First-principles data

Crystal & Space group & Theory & Result \\
\hline
LaRu₂Ga₂C (lanthanum ruthenium gallium carbide) & P4/mmm & DFT (r2SCAN) & unscreened Drude plasma frequency ħω_p 3.80 eV; minimum unscreened plasma energy over polarizations 3.68 eV; solar absorptance of an opaque sample 46 %; visible transmittance T_vis at a film thickness of 10 nm 30 %; average imaginary part of the interband relative permittivity (800–2500 nm) 33 \\
YCu4Ga8 & I4/mmm & DFT (r2SCAN) & volume per atom 15.2 A^3/atom \\
RbTl₂TcBr₈ (rubidium thallium technetium bromide) & P2/m & r²SCAN+rVV10 & average atomic basin volume of rubidium from Bader analysis 29.5 Å^3; average atomic basin volume of thallium from Bader analysis 28.7 Å^3; average atomic basin volume of technetium from Bader analysis 13.8 Å^3; average atomic basin volume of bromine from Bader analysis 36.5 Å^3 \\
Ni5Pt2GaSi2 & P4/mbm & DFT (r2SCAN) & hyperbolic bandwidth 0.00 eV; average imaginary part of the interband relative permittivity (800–2500 nm) 52 \\
RbCuThSe₃ (rubidium copper thorium selenide) & Cmcm & r²SCAN+rVV10 & Cu quadrupolar coupling magnitude 1.70 MHz; max. NQR freq. (Cu) 0.974 MHz; Vzz at the Th nucleus -8.50 ×10²¹ V/m²; electric field gradient asymmetry η at the thorium nucleus 0.88; Th quadrupolar coupling magnitude 639 MHz; max. NQR freq. (Th) 172 MHz \\
Sr6Zn5 & Immm & DFT (r2SCAN) & C11 47.9 GPa; C12 12.2 GPa; C13 13.1 GPa; C22 48.1 GPa; C23 12.1 GPa; C33 47.0 GPa \\
KZnBe₃F₉ (potassium zinc beryllium fluoride) & P-6c2 & hybrid DFT (HSE06) & calculated direct gap Eg^dir 8.82 eV; bandgap calculated with spin–orbit coupling (SOC) 8.78 eV \\
NiGeO₃ & Pmma & hybrid DFT (HSE06) & calculated E_gap 2.87 eV \\